Simulation summary

FeSb2O4 (space group P42/mbc) | r2SCAN+rVV10 | E_f -1.4 eV per atom